DFT results

Calculations on Cu_i migration in NTa (#189) with optB86b-vdW on r2SCAN geometries (remark: not checked against measurements; may not be converged with the cell's size) yield a solution energy at the highest saddle (against bulk Cu) of 8.98 eV.
Calculations on interstitial vanadium diffusion in B2Hf (#191) with DFT-r2SCAN (remark: not checked against measurements; may not be converged with the cell's size) yield a solution energy at the highest saddle (against bulk V) of 12.38 eV.
Calculations on Pd_i migration in Zr (#194) with RPBE on r2SCAN geometries (remark: not checked against measurements) yield a solution energy at the highest saddle (against bulk Pd) of 1.03 eV.
Calculations on Be migration by the interstitial mechanism in Ta (P42/mnm) with DFT-r2SCAN (remark: not checked against measurements) yield a solution energy at the highest saddle (against bulk Be) of 2.34 eV.
Calculations on Ir migration by the interstitial mechanism in TiB2 (P6/mmm) with DFT-r2SCAN (remark: not checked against measurements; may not be converged with the cell's size) yield a solution energy at the highest saddle (against bulk Ir) of 11.82 eV.